Simulation summary

## orthorhombic CsPbBr$_3$
r2SCAN+rVV10 results
shear modulus G: 7 GPa
Young's modulus: 19 GPa
observed: Young's modulus 15.8 GPa

## TaVW$_2$ (Fm$\bar{3}$m, cubic)
DFT (r2SCAN) results
shear modulus G: 63.6 GPa
Young's modulus: 176 GPa

## Gd3Mg4Ag8 (Fm-3m)
DFT (r2SCAN) results
shear modulus G: 24 GPa
Young's modulus: 64 GPa

## florenskyite (TiFeP)
DFT (r2SCAN) results
shear modulus G: 124 GPa
Young's modulus: 304 GPa

## Cs3Zn4Sb5O18 (C2/m)
r2SCAN+rVV10 results
shear modulus G: 22 GPa
Young's modulus: 58.4 GPa

## RbBiAl$_2$O$_6$ (P312, trigonal)
r2SCAN+rVV10 results
shear modulus G: 32.6 GPa
Young's modulus: 84.1 GPa

## Os6GaB3 (P-6m2)
DFT (r2SCAN) results
shear modulus G: 193 GPa
Young's modulus: 487 GPa

## Sc3NiPd2Al3 (P-62m)
DFT (r2SCAN) results
shear modulus G: 31 GPa
Young's modulus: 85 GPa

## CeRhPt$_2$ (P3$_1$21, trigonal)
DFT (r2SCAN) results
shear modulus G: 66 GPa
Young's modulus: 176 GPa

## Os$_3$Ir$_2$Cu (P$\bar{6}$m2, hexagonal)
DFT (r2SCAN) results
shear modulus G: 167 GPa
Young's modulus: 431 GPa

## SrCaBeZnSi$_2$ (P2$_1$/m, monoclinic), spin-restricted
DFT (r2SCAN) results
shear modulus G: 49 GPa
Young's modulus: 116 GPa

## Ta4SbAs3 (Pmm2)
DFT (r2SCAN) results
shear modulus G: 91 GPa
Young's modulus: 233 GPa